| crystal | method | remark | result |
|---|---|---|---|
| single Cu adatom on monolayer h-BN under 1.5% of biaxial tension | transition-state theory on PBEsol with r²SCAN+rVV10's prefactor | the same calculation in r2SCAN+rVV10 missed its lab check on barriers | rate per path of hopping in the easiest direction (25 °C) 1.3e+10 s⁻¹; rate per path of hopping in the easiest direction (100 °C) 3.4e+10 s⁻¹ |
| F adatom on Mo(100) | transition-state theory on r²SCAN+rVV10 with PBEsol's prefactor | this method missed its lab check on barriers; the slab's magnetism may be an artefact; only a scale, as the barrier is under 3 kT | rate per path of hopping in the easiest direction (400 °C) 3.4e+11 s⁻¹ |
| single Fe atom adsorbed on monolayer 1T-PtSe2 | transition-state theory on rev-vdW-DF2 with r²SCAN+rVV10's prefactor | the same calculation in r2SCAN+rVV10 missed its lab check on barriers | rate per path of hopping in the easiest direction (25 °C) 3000 s⁻¹; rate per path of hopping in the easiest direction (100 °C) 200000 s⁻¹; rate per path of hopping in the easiest direction (250 °C) 2.4e+07 s⁻¹; rate per path of hopping in the easiest direction (400 °C) 3.4e+08 s⁻¹ |
| Na adatom on Ir(100) | transition-state theory on RPBE with r²SCAN+rVV10's prefactor | the same calculation in r2SCAN+rVV10 missed its lab check on barriers; only a scale, as the barrier is under 3 kT | rate per path of hopping in the easiest direction (250 °C) 1.2e+11 s⁻¹; rate per path of hopping in the easiest direction (400 °C) 2.3e+11 s⁻¹ |
| Y adatom on Al(100) | transition-state theory on RPBE with r²SCAN+rVV10's prefactor | the same calculation in r2SCAN+rVV10 missed its lab check on barriers | rate per path of hopping in the easiest direction (25 °C) 120000 s⁻¹; rate per path of hopping in the easiest direction (100 °C) 3.5e+06 s⁻¹; rate per path of hopping in the easiest direction (250 °C) 1.7e+08 s⁻¹; rate per path of hopping in the easiest direction (400 °C) 1.4e+09 s⁻¹ |
| single Zr adatom on clean AlN(10-10) | transition-state theory on PBEsol with r²SCAN+rVV10's prefactor | the same calculation in r2SCAN+rVV10 missed its lab check on barriers | rate per path of hopping in the easiest direction (25 °C) 2.4e-07 s⁻¹; rate per path of hopping in the easiest direction (100 °C) 0.0020 s⁻¹; rate per path of hopping in the easiest direction (250 °C) 61 s⁻¹; rate per path of hopping in the easiest direction (400 °C) 19000 s⁻¹ |
| individual nickel atom adsorbed on the (111) surface of silver under an equibiaxial compressive strain of 3% | transition-state theory on PBEsol with r²SCAN+rVV10's prefactor | not checked against measurements; only a scale, as the barrier is under 3 kT | rate per path of hopping in the easiest direction (25 °C) 2.4e+11 s⁻¹; rate per path of hopping in the easiest direction (100 °C) 3.7e+11 s⁻¹; rate per path of hopping in the easiest direction (250 °C) 5.9e+11 s⁻¹; rate per path of hopping in the easiest direction (400 °C) 7.8e+11 s⁻¹ |
| Bi adatom on Mg(0001) | transition-state theory on r²SCAN+rVV10 | this method missed its lab check on barriers | rate per path of hopping in the easiest direction (25 °C) 4e+10 s⁻¹ |